* surface step CH₂CC* + O* → CHCC* + OH* on the (110) face of tungsten: RPBE//rev-vdW-DF2 activation barrier from the separately adsorbed reactants 1.83 eV
* β-Si₃N₄, Hᵢ-Al_{Si} pair, charge -1, spin 1/2, about Cs symmetry, nucleus: Si with 4 N at 1.73 to 1.74 Å, 2.74 Å from the atom with the most spin: PBEsol on HSE06 geometries (remark: this charge is never the stable one; the isotropic part lacks core polarization) isotropic ²⁹Si hyperfine coupling a -2.02 MHz, axial ²⁹Si hyperfine coupling b (A∥ = a + 2b) -0.49 MHz
* bare NiSi(010), in the setting Pnma, whose b is the shortest axis, S atom (bonded to 2 H, and to 2 Ni of the surface) of intact adsorbed H2S, coverage 0.89 per nm²: r2SCAN ΔSCF on r2SCAN+rVV10 geometries (remark: not checked against measurements; the thin slab distorts; the surface is metastable, as it has a lower form; at best metastable, as a reacted form is lower; a bond of the surface opens) core-level S 2p3/2 binding-energy shift (relative to S bonded to 2 H in gaseous H2S, after adding the adsorbate-free surface's work function) -1.10 eV, initial-state part of the S 2p3/2 shift (relative to S bonded to 2 H in gaseous H2S, after adding the adsorbate-free surface's work function) 2.53 eV, final-state (screening) part of the S 2p3/2 shift (relative to S bonded to 2 H in gaseous H2S, after adding the adsorbate-free surface's work function) -3.63 eV
* CHCHC/Rh(211): r2SCAN+rVV10//rev-vdW-DF2 (remark: the same calculation in rev-vdW-DF2 missed its lab check; the slab's lower magnetic state isn't used) formation energy (against CH4(g) and H2(g)) 2.59 eV